CdF6Re (space group R-3, #148)
functional: DFT-HSE06
calculated smallest direct gap: 4.00 eV